First-principles data

(010) M'-YTaO₄ surface, 11.1 Å film / DFT (PBE) / electron affinity: 3.44 eV
Na2S (Pnma), (010) surface, 6.5 Å film / DFT (LDA) / electron affinity: 2.70 eV
MgZnSe2 (P3m1), (11-20) surface, 6.2 Å film / DFT (PBE) / electron affinity: 3.52 eV
(001) PbI₂ surface (P4₂/mnm, tetragonal), 9.5 Å film / HSE06@PBE / electron affinity: 3.58 eV
(110) rock-salt MgO surface, 7.4 Å film / RPBE+D3 / electron affinity: 2.53 eV [observed: MgO (Fm-3m): electron affinity = 1 eV]
(100) HfO₂ surface (P4₂/nmc, tetragonal), 5.4 Å film / DFT (PBE) / electron affinity: 2.21 eV [observed: HfO2 (phase not stated): electron affinity = 2.5 eV]
Zn3S2Se (Imm2), (010) surface, 11.6 Å film / DFT (PBEsol) / electron affinity: 3.80 eV
Cd2Zn3S4Se (R3m), (11-20) surface, 4.0 Å film / DFT (PBEsol) / electron affinity: 3.67 eV
(101̄0) 2H-ZnSe surface, 10.3 Å film / DFT (PBEsol) / electron affinity: 3.96 eV [observed: ZnSe (F-43m): electron affinity = 4.09 eV (300 K)]
(010) Ga₂Al₂N₃As surface (Cm, monoclinic), 6.8 Å film / DFT (PBE) / electron affinity: 3.82 eV
AlN, 2D sheet / DFT (PBEsol) / electron affinity: 2.44 eV
(112̄0) InAlPAs surface (R3m, rhombohedral), 8.2 Å film / HSE06@PBE / electron affinity: 3.80 eV